DFT results

Calculations on the etch step H2O2(g) → H2O (near the surface, with no covalent bond to it) + O (on the site's own Si and its neighbour Si), with the surface's Si-Si parted (the first reaction of H2O2 near the Si-Si back bond of (*Si)(*SiH)2SiF) on H/Si(110) at a coverage of one H on every top-layer Si atom (simulation box with 1.25 nm² in-plane area) with r2SCAN+rVV10 yield a zero-point energy term in the adsorption energy of the pre-reaction complex of 0.04 eV and a ZPE correction to the reaction energy (separated reactants → product) of 0.05 eV.